the study of a defect (r2SCAN+rVV10, along one configuration coordinate) predicts that an As(S) center in MgCd3S4 (P-43m) has a defect emission linewidth (FWHM) at T = 300 K of 0.36 eV and a Huang–Rhys parameter S of the defect center of 16.2.